According to WC, orthorhombic Au1 Ni1 Ru1 V1 [Pmmm] (at the lattice parameters of VRuPtAu) (remark: doubtful) has a calculated energy gap of 0.00 eV.

At the AM05 level, tetragonal Ir1 Mo2 Si3 [P4/mmm] ((110) biaxial strain, ε = +3%) shows a calculated energy gap of 0.00 eV.

At the DFT-PBEsol level, monoclinic Cu2 Ga2 S1 Se1 Te2 [C2] shows an atomic volume of 23.1 Å³/atom.

At the hybrid DFT (HSE06) level, rhombohedral B2 Cs2 O6 Zr1 [R3̄m] shows a calculated energy gap of 5.21 eV.

At the DFT-PBEsol level, cubic As1 Rh1 Se1 [P2₁3] shows an atomic volume of 17.3 Å³/atom.

At the r2SCAN+D3(BJ) level, monoclinic Hf1 Te4 Ti1 [P2/m] shows a ΔEf of -0.89 eV atom⁻¹.

According to HSE06+D3(BJ), HgGaBr4 [P-1] (at 6 GPa) (remark: without LO-TO splitting) has a highest-frequency Γ mode without LO–TO splitting of 317 cm^-1.

According to PBEsol on HSE06 bands + spin-orbit coupling, tetragonal Cs1 Li2 Rb1 Te2 [P4mm] has a μn (directional avg., T = 300 K) of 95.70 cm2/V·s, an electron mobility perpendicular to the c axis at 300 K of 96.90 cm2/V·s and an electron mobility μe in the c direction at 300 K of 93.31 cm2/V·s.